Computed values

## hexagonal Ti$_2$Fe$_3$Ge (P6$_3$/mmc)
DFT-r2SCAN results
volume: 13.4 Å³ per atom

## triclinic C$_3$H$_6$N$_8$ (P$\bar{1}$)
r²SCAN+rVV10 results
electron density-of-states effective mass: 10 m_e
conduction-band effective DOS at 300 K: 8.3e+20 cm⁻³
energy offset of the second conduction band from the first: 0.28 eV
effective mass of holes: 3.8 m_e
hole DOS effective mass: 8.7 m_e
valence-band effective DOS at 300 K: 6.5e+20 cm⁻³

## orthorhombic FePd$_5$Cu$_6$ (Immm)
DFT-r2SCAN results
heat of formation: -0.08 eV per atom

## Cu3MgFe4O12 (Im-3)
DFT-HSE06 results
calculated energy gap: 0.00 eV

## trigonal BaTaVO$_6$ (P3)
DFT-r2SCAN results
average Bader volume per Ba atom: 25.4 Å^3
average Bader volume per Ta atom: 9.4 Å^3
average Bader volume per V atom: 6.4 Å^3
average Bader volume per O atom: 15.3 Å^3

## Gd2O2(CN2) (P-3m1)
DFT-r2SCAN results
electron density-of-states effective mass: 9.5 m_e
conduction-band effective DOS at 300 K: 7.3e+20 cm⁻³
E(next same-spin CB) − E(lowest CB): 0.06 eV
effective mass of holes: 3.1 m_e
hole DOS effective mass: 7.2 m_e
valence-band effective DOS at 300 K: 4.8e+20 cm⁻³

## orthorhombic Nd$_3$Cu$_4$Sn$_4$ (Immm)
DFT-r2SCAN results
Im ε$_{inter}$ at ħω = 3 eV: 17
Im ε$_{inter}$ at ħω = 5 eV: 8.9

## Y8BiAs3Te4 (R-3m)
r²SCAN+rVV10 results
calculated energy gap: 0.00 eV